tetragonal tin monocarbide [No. 136]
functional: PBEsol
remark: doubtful
total (electronic + ionic) dielectric constant: 13.1

hexagonal rubidium dibromoiodate [No. 194], same cell size and shape as KIBr2
functional: r2SCAN
total (electronic + ionic) dielectric constant: 4.9

orthorhombic silicon(IV) oxide [No. 20], [100]–[010] shear strain: +2.4%
functional: r2SCAN
total (electronic + ionic) dielectric constant: 3.9
lab value: unstrained SiO2 (amorphous): static permittivity 3.9 (298 K)

rhombohedral Na2Li2BaP2 [No. 166]
functional: SG4
remark: doubtful
total (electronic + ionic) dielectric constant: 18.1

KCd2GaSe4 [I-4]
functional: r2SCAN
remark: doubtful
total (electronic + ionic) dielectric constant: 9.5

monoclinic SrPdO3 [No. 12], (010) in-plane biaxial strain of -1%
functional: PBEsol
total (electronic + ionic) dielectric constant: 16.4

orthorhombic Sn4O2F2IBr [No. 35]
functional: r2SCAN
total (electronic + ionic) dielectric constant: 24.8

triclinic In3GaAl2P2As4 [No. 1]
functional: PBEsol
remark: doubtful
total (electronic + ionic) dielectric constant: 14.2

tetragonal Al2TeSe4 [No. 87]
functional: r2SCAN
total (electronic + ionic) dielectric constant: 16.7

Cs2NaAlF6 [Fm-3m]
functional: PBEsol
total (electronic + ionic) dielectric constant: 7.5

tetragonal KP3 [No. 140], same cell size and shape as RbP3
functional: PBEsol
remark: doubtful
total (electronic + ionic) dielectric constant: 10.4

monoclinic InGaSe2 [No. 11]
functional: PBEsol
remark: doubtful: it relaxed to a cell whose proportions differ from the given one's by over 8%
total (electronic + ionic) dielectric constant: 18.4

trigonal Ti2SnO6 [No. 162]
functional: PBEsol
total (electronic + ionic) dielectric constant: 49.3

rhombohedral KScTe2 [No. 160]
functional: r2SCAN
total (electronic + ionic) dielectric constant: 14.2

cubic K3SeO4H [No. 215]
functional: LDA
total (electronic + ionic) dielectric constant: 5.6

tetragonal RbMg4P2As [No. 123]
functional: PBEsol
total (electronic + ionic) dielectric constant: 15.5

CdMg4S2Se3 [R3m]
functional: PBEsol
total (electronic + ionic) dielectric constant: 7.6

tetragonal BaWSe4 [No. 141], (001) in-plane biaxial strain of -1%
functional: r2SCAN
remark: doubtful
total (electronic + ionic) dielectric constant: 9.5

Cs4Pt2S2TeSe [Cm], at 2 GPa
functional: PBEsol
remark: doubtful
total (electronic + ionic) dielectric constant: 9.9

rhombohedral strontium titanium oxide [No. 148]
functional: SOGGA
total (electronic + ionic) dielectric constant: 16.8
lab value: SrTiO3 (Pm-3m): static permittivity 300 (microwave)

monoclinic Sb2O2S [No. 15]
functional: PBEsol
remark: doubtful
total (electronic + ionic) dielectric constant: 134.3

tetragonal LaNbS4 [No. 88]
functional: r2SCAN
total (electronic + ionic) dielectric constant: 21.1

monoclinic Cs2Li2Cd2Te3Se [No. 5]
functional: r2SCAN
total (electronic + ionic) dielectric constant: 10.1

orthorhombic SiSO [No. 24]
functional: r2SCAN
total (electronic + ionic) dielectric constant: 5.7

trigonal NaCaLaF6 [No. 143]
functional: r2SCAN
total (electronic + ionic) dielectric constant: 9.1

monoclinic Sc4SnO8 [No. 12]
functional: r2SCAN
total (electronic + ionic) dielectric constant: 14.5

tetragonal YSi2TaO8 [No. 82]
functional: PBEsol
total (electronic + ionic) dielectric constant: 16.4

trigonal Cs2CoS2F [No. 164], +2.25% [0001] uniaxial strain, lateral dimensions fixed
functional: r2SCAN
total (electronic + ionic) dielectric constant: 11.2

orthorhombic lanthanum scandium oxide [No. 62], uniaxially strained by +2.4% along [010]
functional: PBEsol
total (electronic + ionic) dielectric constant: 33.2
lab value: unstrained LaScO3 (Pnma): static permittivity 30 (298 K)

Sr3CaCl8 [Pm-3m]
functional: PBEsol
total (electronic + ionic) dielectric constant: 8.5

tetragonal Cs2SF4Cl2 [No. 87]
functional: PBEsol
total (electronic + ionic) dielectric constant: 11.8

cubic Cs2LiInCl6 [No. 225], P = 1 GPa
functional: r2SCAN
total (electronic + ionic) dielectric constant: 9.7